{"formula": "MoCuF5", "sg": "P-1, No. 2", "xc": "r2SCAN+U", "total magnetic moment per atom [Bohr magnetons per atom]": 0.00}
{"formula": "Sc2Mn2S5", "sg": "P-4m2, No. 115", "xc": "r2SCAN+rVV10", "total magnetic moment per atom [Bohr magnetons per atom]": 0.00}
{"formula": "orthorhombic LiO2", "xc": "r²SCAN", "total magnetic moment per atom [Bohr magnetons per atom]": 0.00}
{"formula": "Nb2Zn2Se5", "sg": "P1, No. 1", "xc": "r2SCAN+rVV10", "total magnetic moment per atom [Bohr magnetons per atom]": 0.00}
{"formula": "VYLiO4", "sg": "Pmc2_1, No. 26", "xc": "r2SCAN+U", "total magnetic moment per atom [Bohr magnetons per atom]": 0.00}
{"formula": "La2FeS4", "sg": "P2/c", "xc": "r2SCAN+rVV10", "total magnetic moment per atom [Bohr magnetons per atom]": 0.00}
{"formula": "AlNiBaSi2", "sg": "P3m1, No. 156", "xc": "r²SCAN", "total magnetic moment per atom [Bohr magnetons per atom]": 0.00}
{"formula": "SnCa2S4", "sg": "Cmmm, No. 65", "xc": "r2SCAN+rVV10", "total magnetic moment per atom [Bohr magnetons per atom]": 0.00}
{"formula": "GaFe9Lu2", "sg": "P-6m2, No. 187", "xc": "r²SCAN", "total magnetic moment per atom [Bohr magnetons per atom]": 1.78}
{"formula": "Ni9Sn", "sg": "P4/mmm", "xc": "r²SCAN", "remark": "the magnetic order is undecided", "total magnetic moment per atom [Bohr magnetons per atom]": 0.49}
{"formula": "Fe8Nb3Sc", "sg": "P3m1, No. 156", "xc": "r²SCAN", "total magnetic moment per atom [Bohr magnetons per atom]": 1.35}
{"formula": "Ta2ZnO5", "sg": "P-1, No. 2", "xc": "r²SCAN", "total magnetic moment per atom [Bohr magnetons per atom]": 0.00}
{"formula": "Pt2Mn", "sg": "I4_1/amd, No. 141", "xc": "r²SCAN", "total magnetic moment per atom [Bohr magnetons per atom]": 0.00}
{"formula": "Mn2TiK3Sb3Te", "sg": "Cm, No. 8", "xc": "r2SCAN+rVV10", "total magnetic moment per atom [Bohr magnetons per atom]": 0.00}
{"formula": "Bi4Ag4Sr3Ba", "sg": "C2/m, No. 12", "xc": "r2SCAN+rVV10", "total magnetic moment per atom [Bohr magnetons per atom]": 0.00}
{"formula": "PdTi2BaAs4", "sg": "Cmcm, No. 63", "xc": "r²SCAN", "total magnetic moment per atom [Bohr magnetons per atom]": 0.00}